Calculated properties

According to DFT (r2SCAN), a complex of a boron substitutional on gallium and a magnesium substitutional on gallium (B_Ga–Mg_Ga) in gallium arsenide (in the q = -1 charge state) (remark: such values missed their lab check, which had only other elements; one k-point can split like atoms by about 0.3 eV) has an initial-state Ga 2p binding-energy shift from the perfect crystal (one atom 5.9 Å from the defect's centre) of -0.15 eV. According to RPBE on rescaled r2SCAN geometries, a free-standing [001] NW (diameter 1.51 nm) of orthorhombic nickel monosilicide (space group Pnma) (84 atoms/cell, cell formula Ni₄₂Si₄₂) (remark: partly reconstructed from the ideal cut) has a density of states at the Fermi level of 0.407 states/(eV atom). According to r2SCAN-D4//ωB97X-D3(BJ), the gas-phase dissociation RhCp(CO)(NCMe) → RhCp(NCMe) + CO (NCMe: acetonitrile) (remark: not checked against measurements) has a bond dissociation energy at 0 K of 1.93 eV. According to ωB97M-V//r2SCAN+rVV10, the reaction NH3(g) → NH2* + H* (dissociative adsorption) at two bonded surface atoms (bare C and bare C) on otherwise H-passivated C(110) diamond surface (A = 1.07 nm² per surface cell) (remark: not checked against measurements) has an adsorption energy before reaction (negative if bound) of -0.25 eV and a reaction energy (from the separated reactants to the product) of -2.31 eV. According to r2SCAN+rVV10, the band of the twist of CH2 bonded to C and O (one mode per cell) at the reacting site after the step O-H* + SiMe3(OEt) → O-SiMe2(OEt)* + CH4 on amorphous SiO2 with 4.1 OH per nm² (1.5 nm² cell) (remark: such values missed their lab check in r2SCAN+rVV10; one small patch, and a learned potential made the glass; the product may have lower forms) has a harmonic wavenumber of 1309 cm-1. At the RPA+rSE@PBEsol//r2SCAN+rVV10 level, Mo(CO)₆ on a-HfO₂ with 6.7 F per nm² (0.84 intact molecules per nm²) (remark: not checked against measurements; one small patch, and a learned potential made the glass; the surface is metastable, as it has a lower form) shows an adsorption energy (negative if bound) of -0.93 eV. According to optB88-vdW//rev-vdW-DF2, the reaction cyclo[C(CH₃)(SiH₃)CHCHCHCH]* → cyclo[C(CH₃)(SiH₂)CHCHCHCH]* + H* on Si-terminated HfSi(210) (axes b < c < a) (remark: not checked against measurements) has a reaction energy (each species adsorbed separately) of 0.18 eV. According to hybrid DFT (HSE06), an O vacancy near the interface of nitrided SiO2 on 4H-SiC(11-20) (5.3 Å deep in the a-SiO₂ layer measured from interface 1, bonded to 2 Si) (remark: one site in one model; one charge is only metastable; this method missed its lab check) has a transition level above valence band of 4H-SiC (+2/0) of -0.38 eV, a transition level below conduction band of 4H-SiC (+2/0) of 3.51 eV, a transition level above valence band of amorphous SiO2 (+2/0) of 2.18 eV, a transition level below conduction band of amorphous SiO2 (+2/0) of 5.29 eV, a transition level above valence band of 4H-SiC (+1/0) of -0.88 eV and a transition level below conduction band of 4H-SiC (+1/0) of 4.02 eV. At the DD-RSH-CAM level, a palladium interstitial defect (Pdᵢ) in cubic In₄AsP₃ (space group P4̄3m) (atomically ordered alloy) (remark: a lower state may be missing; this method missed its lab check) shows a highest stable charge of 1 e and a lowest stable charge of 0.00 e. At the PBEsol ΔSCF on r2SCAN+rVV10 geometries level, an F atom (bonded to C, and to Si of the surface) of intact adsorbed CF4 on bare β-Si3N4(0001) (coverage 0.67 per nm²) (remark: not checked against measurements; the surface is metastable, as it has a lower form; at best metastable, as a reacted form is lower) shows a core-level F 1s binding-energy shift (relative to F bonded to C in gaseous CF4) of -0.37 eV. According to r2SCAN on r2SCAN+rVV10 geometries, a surface Co atom (bonded to 9 Co, and to S of the adsorbate; 0.1 Å above the adsorbate-free surface's top heavy atom; one of 2 alike) beside intact adsorbed H2S on clean Co(0001) (adsorbate coverage of 1.19 per nm²) (remark: at best metastable, as a reacted form is lower) has a Bader charge of Co (ground state) of 0.03 e, a Bader charge of Co (with the core hole, counting its charge) of -0.05 e, a local spin moment of Co (ground state) of 1.65 μB and a local spin moment of Co (with the core hole) of 0.42 μB. According to DD-PBE0, a-Sn-Zn-O (Sn:Zn = 1:1) containing an H_i defect (site mean) (remark: a learned potential made the glass; not checked against measurements) has a transition level below conduction band (+1/-1, counting only the hydride at -1) of -0.73 eV. At the r2SCAN+rVV10 level, an F atom (in F5W; bonded to W, and to Si of the surface) of reacted WF6 (split into F5W (on Ge and Si) and F (on Si)) on pristine Si₀.₅Ge₀.₅(100) with buckled dimers in a p(2×2) arrangement (adsorbate coverage of 0.82 per nm²) (remark: one random arrangement of the alloy; other products may be lower) shows a bond length F-W of 2.23 Å, a bond length F-Si (to the surface) of 1.73 Å and a height above the adsorbate-free surface's top heavy atom of 0.9 Å. At the HSE06+D3(BJ)//r2SCAN+rVV10 level, Fe_6 cluster on the clean GaN(101̄0) surface (best structure from the search, no reaction with the substrate) (remark: the same calculation in r2SCAN+rVV10 missed its lab check; a larger cell may hold a lower, longer shape; the flat form isn't level) shows a binding energy per atom against free atoms (positive if bound) of 2.89 eV. According to optB88-vdW//rev-vdW-DF2, an adlayer of RhCp on Rh(100) (in-plane cell area 1.82 nm²) (remark: not checked against measurements; at best metastable in rev-vdW-DF2; lies above a mixture of thinner and denser layers in rev-vdW-DF2) has a mean formation energy per adsorbate (5.0 per nm², against Rh(s), CH4(g) and H2(g)) of 5.21 eV. According to DFT (r2SCAN), an O atom (bonded to 4 Zn; 2.70 Å from the defect) at an O vacancy holding one H (charge +1; as H on metal; the missing O was bonded to 1 Ga and 3 Zn; nearest metals Zn at 1.7 Å, Zn at 2.3 Å, Zn at 2.5 Å, Zn at 2.6 Å and Ga at 3.3 Å) in amorphous Ga-Zn-O with Ga:Zn = 1:2 (remark: such values missed their lab check; a learned potential made the glass; includes a lasting rearrangement of the glass) has a quadrupole coupling C_Q of ¹⁷O of 3.71 MHz and a field-gradient asymmetry η of 0.12. According to TASK on r2SCAN geometries, Si3Ge (P-4m2) with Tl on 4.17% of the Si sites (1.5×10²¹ cm⁻³) (ordered alloy, periodic array of neutral dopants, site beside 2 Si and 2 Ge, at the undoped r2SCAN lattice, site symmetry mm2, no spin-orbit coupling) (remark: not checked against measurements; another form is close in energy, and other methods may prefer it) has a Fermi level below the valence band edge (undoped host with as many holes in jellium) of 0.478 eV. At the PBEsol on HSE06 geometries level, a complex of a niobium substitutional on tin and a zinc substitutional on tin (Nb_Sn–Zn_Sn) in rutile tin dioxide (space group P4₂/mnm) (charge +1, spin 1, about C1 symmetry, nucleus: Sn with 6 O at 2.02 to 2.21 Å, 3.69 Å from the atom with the most spin) (remark: not a gapped ground state in this method; the isotropic part lacks core polarization) shows an isotropic ¹¹⁹Sn hyperfine coupling a of 84.1 MHz and an axial ¹¹⁹Sn hyperfine coupling b (A∥ = a + 2b) of 2.30 MHz. At the r2SCAN on r2SCAN+rVV10 geometries level, fluorine-doped 2H-MoS₂ (P63/mmc) at a doping level of 3.7×10²⁰ atoms/cm³ (1% S-site substitution) (bulk layered, fixed cell of the undoped crystal (r2SCAN+rVV10), periodic neutral dopants, mirror-only m site, SOC excluded) (remark: not checked against measurements; another form is close in energy, and other methods may prefer it) shows a dopant scattering potential for electrons (rms matrix element times cell volume, between states 0.79 Å⁻¹ apart and 0.01 eV from the band edge) of 57 eV Å³. At the DFT (r2SCAN) level, K on Ta's site in TaN (space group P-62m) (the lowest of the inequivalent sites) shows a Bader charge of K of 0.57 e, a magnetic moment of K of 0 μB, a relaxation volume of 5.5 Å³, a shortest K-N distance of 2.31 Å and a shortest K-Ta distance of 3.00 Å. At the DFT (PBEsol) level, a 4-atom Sb cluster on bare ZrN(100) (unreacted with the surface) (remark: the same calculation in r2SCAN+rVV10 missed its lab check) shows an energy of the heaped or upright form less the flat-lying form of 0.66 eV. According to transition-state theory on CCSD(T)//PBE0-D3(BJ), the gas-phase reaction VI4 + H2O → VI3(OH) + HI (remark: not checked against measurements; the program warned about an electronic state; the barrier from the reactants' complex may be much higher) has a log10 of the rate per molecule in s⁻¹ under 100 Pa of the co-reactant (200 °C) of -2.4, a log10 of the rate per molecule in s⁻¹ under 100 Pa of the co-reactant (300 °C) of -1.4 and a log10 of the rate per molecule in s⁻¹ under 100 Pa of the co-reactant (400 °C) of -0.7. According to DFT (PBEsol), the band of the N-C stretch of CH3 bonded to N (mixed with the N-C stretch of CH2 bonded to C and N; C-C stretch of CH3 bonded to C; the higher in wavenumber of 2 such; 2 modes per cell) at the reacting site after the step Ge-H* + Hf(NEtMe)4 → Ge-Hf(NEtMe)3* + HNEtMe on H-passivated Ge(100)-2×1 surface made up of H–Ge–Ge–H dimers (in-plane cell area of 1.3 nm²) (remark: not checked against measurements; the product may have lower forms) has an infrared intensity (per cell, field normal to the surface) of 6.5 km/mol. According to rev-vdW-DF2, Ru/Si-terminated CsCl-type RuSi(110) precovered with 12.3 O per nm², with SiHCl₂ adsorbed (in-plane cell area 0.97 nm²) (remark: the surface itself rearranges; the layer rearranges into a lower form than its reference; the search may have missed a lower arrangement of the layer; may include a further rebuilding of the surface) has a net Bader charge on the adsorbate of -0.04 e, a work function change on adsorption of 0.38 eV and a highest harmonic wavenumber of the adsorbate of 2147 cm-1.